Simulation summary

## α-In₂Se₃ homobilayer (both tetrahedrally coordinated sides at the interface) switching from AcBbA BcCaB to AcBbA CaAbC by interlayer sliding, in-plane lattice strained +2% along both axes, site letters run upward, cations lowercase and anions uppercase
optB86b-vdW results
remark: not checked against measurements; a layer's own planes slip at some shifts, so it may keep its form only by symmetry; sensitive to the choice of valence shells
E_DW (shear wall, FK model): 0.650 eV/nm
Frenkel-Kontorova tensile soliton energy: 1.165 eV/nm
width of a tensile domain wall in the Frenkel–Kontorova model: 5.63 nm

## parallel two-layer InSe with the top layer sliding from BccB to CaaC over an AbbA bottom layer, in-plane lattice strained -4% along both axes, site letters run upward, cations lowercase and anions uppercase
r²SCAN+rVV10 results
remark: not checked against measurements
E_DW (shear wall, FK model): 0.613 eV/nm
Frenkel-Kontorova tensile soliton energy: 1.081 eV/nm
width of a tensile domain wall in the Frenkel–Kontorova model: 7.19 nm

## a parallel bilayer of H-MoTe2 sliding from AbA BcB to AbA CaC stacking, at -2% biaxial strain, sites lettered from the bottom, anions in capitals
rev-vdW-DF2 results
remark: not checked against measurements; sensitive to the choice of valence shells
E_DW (shear wall, FK model): 0.944 eV/nm
Frenkel-Kontorova tensile soliton energy: 1.500 eV/nm
width of a tensile domain wall in the Frenkel–Kontorova model: 5.75 nm

## antiparallel bilayer ZrSe₂ sliding from AbC AcB to AbC BaC stacking, P = 2 GPa along the layer normal, ABC notation starting at the bottom, uppercase for anion sites
rev-vdW-DF2 results
remark: not checked against measurements; sensitive to the choice of valence shells
E_DW (shear wall, FK model): 0.852 eV/nm
Frenkel-Kontorova tensile soliton energy: 1.337 eV/nm
width of a tensile domain wall in the Frenkel–Kontorova model: 4.94 nm

## an antiparallel bilayer of PtSe2 sliding from AbC AcB to AbC BaC stacking, under a vertical pressure of 1 GPa, sites lettered from the bottom, anions in capitals
r²SCAN+rVV10 results
remark: not checked against measurements
E_DW (shear wall, FK model): 1.055 eV/nm
Frenkel-Kontorova tensile soliton energy: 1.758 eV/nm
width of a tensile domain wall in the Frenkel–Kontorova model: 4.39 nm

## a parallel bilayer of MoS2 sliding from AbA BcB to AbA CaC stacking, under a vertical pressure of 4 GPa, sites lettered from the bottom, anions in capitals
r²SCAN+rVV10 results
remark: not checked against measurements
E_DW (shear wall, FK model): 1.433 eV/nm
Frenkel-Kontorova tensile soliton energy: 2.339 eV/nm
width of a tensile domain wall in the Frenkel–Kontorova model: 4.28 nm

## antiparallel bilayer HfS₂ sliding from AbC AcB to AbC BaC stacking, bottom-up stacking notation, uppercase anions
optB86b-vdW results
remark: not checked against measurements; sensitive to the choice of valence shells
E_DW (shear wall, FK model): 0.659 eV/nm
Frenkel-Kontorova tensile soliton energy: 1.025 eV/nm
width of a tensile domain wall in the Frenkel–Kontorova model: 7.45 nm

## parallel-oriented WS₂ bilayer during a lateral shift of its top layer from AbA BcB to AbA CaC stacking, P = 8 GPa along the layer normal, ABC notation starting at the bottom, uppercase for anion sites
rev-vdW-DF2 results
remark: not checked against measurements; sensitive to the choice of valence shells
E_DW (shear wall, FK model): 1.928 eV/nm
Frenkel-Kontorova tensile soliton energy: 3.063 eV/nm
width of a tensile domain wall in the Frenkel–Kontorova model: 3.40 nm